* ordered Si$_{1.5}$Ge$_{0.5}$C (Pmm2), indium-on-silicon substitution (site 2 of 4), 1 in 12: GFN1-xTB (tight binding) electronic density of states near the Fermi level (within about 0.4 eV) 0.179 states/eV per atom